We ran GGA-PBEsol on the neutral v_Ni defect in NiZrF6 (R-3) (32-atom supercell, referenced to the pure elements) (remark: doubtful: two programs disagree under PBEsol) and found that its formation energy is 5.52 eV.
We ran r²SCAN on the neutral v_As defect (site 4 of 4) in ordered Ga0.4Al0.6P0.2As0.8 (R3m) (70-atom supercell, referenced to the pure elements) and found that its formation energy is 4.27 eV.